Simulation summary

Calculations on C₁₆H₁₂CoN₆S₂ in C2/c, no. 15 with r2SCAN+rVV10 yield an average QTAIM charge of Co of 1.42 e, an average QTAIM charge of C of 0.24 e, an average QTAIM charge of N of -1.33 e, an average QTAIM charge of H of 0.20 e and an average QTAIM charge of S of 0.15 e. With r2SCAN meta-GGA, we obtain for Sn₄In₂Zn₂Ba₃ in P3̄m1, no. 164 a partial DOS of Ba 5d states at E_F per eV and Ba atom of 0.13, a partial DOS of Zn 3d states at E_F per eV and Zn atom of 0.001, a partial DOS of In 5s states at E_F per eV and In atom of 0.050, a partial DOS of In 5p states at E_F per eV and In atom of 0.042, a partial DOS of Sn 5s states at E_F per eV and Sn atom of 0.005 and a partial DOS of Sn 5p states at E_F per eV and Sn atom of 0.084. Calculations on C40 tantalum digermanide with r2SCAN meta-GGA yield a Ge–Ge nearest-neighbor distance of 2.65 Å and a Ta–Ge nearest-neighbor distance of 2.67 Å. Calculations on Li2CoMn(PO4)2 in P21/m with r2SCAN+U yield an average Bader volume per Li atom of 3.1 Å^3, an average Bader volume per Co atom of 9.8 Å^3, an average Bader volume per Mn atom of 10.2 Å^3, an average Bader volume per P atom of 2.8 Å^3 and an average Bader volume per O atom of 14.3 Å^3. Calculations on Ga₄IrNiY₂ in Amm2, no. 38 with r2SCAN meta-GGA yield an average QTAIM charge of Y of 1.68 e, an average QTAIM charge of Ni of -0.86 e, an average QTAIM charge of Ir of -1.73 e and an average QTAIM charge of Ga of -0.19 e. Calculations on AlRu₆Hf₅ in Immm, no. 71 with r2SCAN meta-GGA yield an average Bader volume per Hf atom of 12.5 Å^3, an average Bader volume per Ru atom of 20.8 Å^3 and an average Bader volume per Al atom of 8.1 Å^3. Calculations on In₄Pt in P4/mmm, no. 123 with r2SCAN meta-GGA yield a CIELAB lightness L* of 84, an a* (CIELAB colour) of 1, a CIE 1976 b* coordinate of -4 and a CIELAB chroma C* of 5. Calculations on CrMnRbF₆ in P312, no. 149 with r2SCAN+U yield an energy offset ΔE to the next same-spin valence band of 0.00 eV and an energy separation between the spin-up and spin-down valence-band maxima of 2.98 eV. With r2SCAN+rVV10, we obtain for LaSr₃Sb₃ in Cc, no. 9 an elastic tensor component C11 of 86.5 GPa, an elastic tensor component C12 of 17.8 GPa, an elastic tensor component C13 of 17.8 GPa, an elastic tensor component C22 of 76.4 GPa, an elastic tensor component C23 of 30.9 GPa and an elastic tensor component C33 of 72.1 GPa. With HSE06 hybrid DFT, we obtain for BaEuH2I2 in P4mm a computed band gap of 2.85 eV. Calculations on LiFrF₂ in C2/c, no. 15 with r2SCAN meta-GGA yield an average QTAIM charge of Fr of 0.91 e, an average QTAIM charge of Li of 0.90 e and an average QTAIM charge of F of -0.91 e. Calculations on AuPtHf₆ in Pm3̄, no. 200 with r2SCAN meta-GGA yield an E_form of -0.43 eV/atom. With r2SCAN meta-GGA, we obtain for Hf3NbSn2C2 in P3m1 a DOS at E_F of 0.45 per eV per atom. Calculations on Sn₄As₂P in I4̄2m, no. 121 with r2SCAN+rVV10 yield an interband imaginary permittivity ε″ at 3 eV of 16 and an interband imaginary permittivity ε″ at 5 eV of 8.4. Calculations on RbHg2AlSe4 in I222 with HSE06 hybrid DFT yield a computed E_g (direct) of 2.27 eV, a computed band gap with SOC of 2.03 eV and a computed spin-orbit-corrected direct band-gap energy of 2.19 eV. With r2SCAN meta-GGA, we obtain for Ga₂IrBa in Cmcm, no. 63 an elastic tensor component C11 of 139 GPa, an elastic tensor component C12 of 29.6 GPa, an elastic tensor component C13 of 76.8 GPa, an elastic tensor component C22 of 84.4 GPa, an elastic tensor component C23 of 42.3 GPa and an elastic tensor component C33 of 105 GPa.